PbCd5S3Te3 (Cm), neutral S-on-Te antisite (next to 4 Cd), 36-atom cell
functional: PBEsol
calculated widest band gap in the vicinity of the Fermi level: 0.930 eV
calculated ε(lowest unoccupied) − ε(highest occupied): 0.930 eV

LiGaSi2O6 clinopyroxene (#15), Sb_Si defect, substitution level 1/8
functional: MACE-MPA-0 (machine-learned potential)
substitution energy: 5.85 eV

ZrPd6Ga (#123), Ag_Pd defect (next to 2 Ga, 8 Pd and 2 Zr), substitution level 1/24
functional: PBEsol
remark: doubtful
DOS within ~0.4 eV of E_F: 0.382 states/eV per atom

WRu3 (I4/mmm), (100) surface, 7.6 Å film
functional: PBEsol
E_surf: 3.44 J/m^2